Zn on In's site in bixbyite In2O3 [Ia-3] (C2-symmetric In site, charge +3, 2 unpaired electrons, no free-carrier scattering, 1e20 defects/cm³) was studied in HSE06 (partly with r2SCAN force constants) + T-matrix and Boltzmann transport (remark: the same calculation in r2SCAN missed its lab check on dopants that give free carriers; the defect's scattering is probably a little low; leaves out scattering by the defect's spin or reorientation; rough, as an atom is too loosely held to be harmonic), where its average inverse relaxation time for phonon-defect scattering at 0.5 THz equals 0.32 ns⁻¹, its average inverse relaxation time for phonon-defect scattering at 1 THz equals 7.9 ns⁻¹, its average inverse relaxation time for phonon-defect scattering at 1.5 THz equals 110 ns⁻¹, its average inverse relaxation time for phonon-defect scattering at 2 THz equals 64 ns⁻¹, its average inverse relaxation time for phonon-defect scattering at 3 THz equals 110 ns⁻¹ and its average inverse relaxation time for phonon-defect scattering at 4 THz equals 120 ns⁻¹.